Calculated properties

Within HSE, cubic Mg6CrO8 (space group #225) is found to have a largest sphere-integrated Cr moment magnitude of 1.69 μ_B. Within r²SCAN, monoclinic La2AlSn2 (space group #12) is found to have a NN Al–Sn separation of 2.68 Å and a NN La–Al separation of 3.20 Å. RbCrF6 (space group R-3) was studied in r2SCAN+U, where its principal component of the electric field gradient at the rubidium site equals 1.49 ×10²¹ V/m², its η_Q(Rb) equals 0.00, its abs(C_Q) for Rb equals 4.81 MHz, its highest zero-field quadrupole resonance frequency of the Rb nuclei equals 2.41 MHz, its principal component of the electric field gradient at the chromium site equals -12.5 ×10²¹ V/m² and its η_Q(Cr) equals 0.00. Within r2SCAN+rVV10, monoclinic C2H4K2N8O2 (space group #14) is found to have a mean Bader basin volume V_Bader of K of 19.5 Å3, a mean Bader basin volume V_Bader of C of 6.6 Å3, a mean Bader basin volume V_Bader of O of 19.3 Å3, a mean Bader basin volume V_Bader of N of 13.3 Å3 and a mean Bader basin volume V_Bader of H of 1.8 Å3.